With rev-vdW-DF2, we obtain for the Al(C₂H₅)₃ adsorbate on the Al termination of Al₃Ta(110) with an existing N(CH₃)₂ adlayer (2.9 N(CH₃)₂ nm⁻²) (1.4 nm² cell) (remark: it may split as it lands) an intra-adsorbate Al–C bond length of 1.98 angstrom and a C–C bond distance in the adsorbate of 1.54 angstrom.